DFT results

| compound | space group | case | method | result |
|---|---|---|---|---|
| Ca2PdIn | P4/mmm | (110) facet, 5.0 Å thick film | PBEsol | vacuum work function 3.07 eV |
| ZrNi4P2 | P42/mnm | neutral V_Zr defect, 28 atoms/cell | r²SCAN | average outward displacement of the defect's nearest neighbors -0.017 Å; maximum host-atom displacement Δr_max 0.096 Å |
| HfTa4C4 | I4/m | - | r²SCAN | density ρ 14.00 g/cm3; average distance from each atom to its closest neighbor 2.134 Å; unit-cell parameter a 7.122 Å; cell length c 4.444 Å; average nearest-neighbor distance around C (CN = 6) 2.224 Å |
| AgAs2 | P21/c | (001) facet, 7.7 Å thick film | rev-vdW-DF2 | vacuum work function 4.77 eV |